Simulation summary

Q: What does r2SCAN+U give for tetragonal RuFeSr2O6 (No. 123)?
A: The magnetization M is 0.00 μB/atom.

Task: estimate the r2SCAN meta-GGA result for hexagonal BeVSi (No. 194).
Answer: magnetization M 0.00 μB/atom

Task: estimate the DFT (PBE) result for orthorhombic Tl2PdSr (No. 63).
Answer: magnetization M 0.00 μB/atom

Q: What does r2SCAN+U give for monoclinic Fe8Si3O16 (No. 8)?
A: The magnetization M is 0.30 μB/atom.

Q: What does r2SCAN meta-GGA give for tetragonal Ir3FeMn6 (No. 109)?
A: The magnetization M is 0.00 μB/atom.

Task: estimate the r2SCAN meta-GGA result for tetragonal PbSe (No. 87).
Answer: magnetization M 0.00 μB/atom

Q: What does r2SCAN+rVV10 give for monoclinic NiC4Bi2 (No. 11)?
A: The magnetization M is 0.00 μB/atom.

Task: estimate the r2SCAN+rVV10 result for Ca2HgWO6 (P21/c).
Answer: magnetization M 0.00 μB/atom

Q: What does r2SCAN+rVV10 give for orthorhombic LaSrO2Cl (No. 63)?
A: The magnetization M is 0.00 μB/atom.

Task: estimate the r2SCAN meta-GGA result for tetragonal RuCoO4 (No. 109) (remark: the magnetic order is undecided).
Answer: magnetization M 0.13 μB/atom

Q: What does HSE06 hybrid DFT give for tetragonal Ti2CaBaN4 (No. 99)?
A: The magnetization M is 0.00 μB/atom.

Q: What does r2SCAN meta-GGA give for BaAl2Si4 (I4/mmm)?
A: The magnetization M is 0.00 μB/atom.

Q: What does r2SCAN+U give for monoclinic V2TaFeO8 (No. 8)?
A: The magnetization M is 0.00 μB/atom.

Q: What does DFT (PBE) give for triclinic AlLiSi2N4 (No. 1)?
A: The magnetization M is 0.00 μB/atom.

Task: estimate the r2SCAN meta-GGA result for tetragonal BeRu4Ta2As (No. 123).
Answer: magnetization M 0.07 μB/atom

Q: What does r2SCAN+U give for monoclinic RuThFeO6 (No. 11)?
A: The magnetization M is 0.00 μB/atom.

Task: estimate the DFT (PBE) result for monoclinic TaSb2 (No. 12).
Answer: magnetization M 0.00 μB/atom

Q: What does r2SCAN meta-GGA give for monoclinic B5C2 (No. 12)?
A: The magnetization M is 0.00 μB/atom.

Task: estimate the DFT (PBEsol) result for hexagonal NbLi3O4 (No. 186).
Answer: magnetization M 0.00 μB/atom

Q: What does HSE06 hybrid DFT give for monoclinic TaNaB2O6 (No. 4)?
A: The magnetization M is 0.00 μB/atom.

Q: What does r2SCAN meta-GGA give for rhombohedral PtSrO3 (No. 148)?
A: The magnetization M is 0.00 μB/atom.

Q: What does DFT (PBE) give for orthorhombic Pt2TbGe (No. 62) (remark: 4f moments left out)?
A: The magnetization M is 0.00 μB/atom.

Q: What does r2SCAN+rVV10 give for orthorhombic B2Se3 (No. 62)?
A: The magnetization M is 0.00 μB/atom.

Q: What does r2SCAN+rVV10 give for hexagonal ScNiLiS3 (No. 182)?
A: The magnetization M is 0.00 μB/atom.

Q: What does DFT (PBE) give for tetragonal Mn4RbAs3 (No. 123)?
A: The magnetization M is 0.00 μB/atom.

Task: estimate the r2SCAN+U result for cubic CrPbKF6 (No. 216) (remark: the magnetic order is undecided).
Answer: magnetization M 0.33 μB/atom

Task: estimate the DFT (PBE) result for tetragonal PrOI (No. 129) (remark: 4f moments left out).
Answer: magnetization M 0.00 μB/atom

Task: estimate the r2SCAN meta-GGA result for orthorhombic In2Fe3Ag5S10 (No. 25).
Answer: magnetization M 0.00 μB/atom

Task: estimate the r2SCAN+rVV10 result for half-Heusler PdErSb (remark: 4f moments left out).
Answer: magnetization M 0.00 μB/atom

Task: estimate the r2SCAN meta-GGA result for rhombohedral CoFe3 (No. 166).
Answer: magnetization M 2.45 μB/atom
Experimentally, CoFe3 (phase not stated) has a saturation moment per atom of 2.5 μB (approximate peak value of Fe-Co alloys near this composition).

Task: estimate the r2SCAN meta-GGA result for hexagonal Co9U4Ce2B4 (No. 191).
Answer: magnetization M 0.24 μB/atom

Task: estimate the DFT (PBE) result for rhombohedral YB (No. 166).
Answer: magnetization M 0.00 μB/atom